hybrid DFT (HSE06) run on ordered Hf₀.₅ZrTi₀.₅SO₃ (#5) finished: E_form = -2.8 eV atom⁻¹
MACE-MPA-0 (machine-learned potential) run on Sc2Ta3C4 (C2/m) finished: E_form = -0.7 eV atom⁻¹
N12 run on In3Ga2AsNSb3 (P1) finished: E_form = 0.0 eV atom⁻¹
PET-OMat-S (machine-learned potential) run on TaTi₂Ge₂ (#127) finished: E_form = -0.6 eV atom⁻¹
DFT (PBEsol) run on La5In3 (I4/mcm) finished: E_form = -0.4 eV atom⁻¹
PET-OMat-S+D3(BJ) (machine-learned potential) run on Ga₅N₃As₂ (#5) finished: E_form = -0.3 eV atom⁻¹
r²SCAN+SOC run on PdRu₂Hf₃ (#123) (remark: doubtful: it includes the strain energy of another functional's geometry) finished: E_form = -0.8 eV atom⁻¹
DFT (r2SCAN) run on Pb3Sn2SeTe4 (Imm2) finished: E_form = -0.4 eV atom⁻¹